Simulation summary

Crystal & Symmetry & System & Theory & Work function [eV] \\
\hline
AsCuSiZr & P4/nmm, No. 129 & (100) facet, film 3.6 angstroms in thickness & RPBE & 4.57 \\